Calculated properties

crystal & case & method & remark & segregation energy from a substitutional site in bulk NiAl (negative if bound) [eV] \\
\hline
Ti replacing Ni at the Σ7 (321) symmetric tilt boundary about [-111] in CsCl-type NiAl & Ni substitutional site, 2.1 Å off the boundary plane, 1 solute/0.92 nm² & r2SCAN meta-GGA & not checked against measurements & -0.93 \\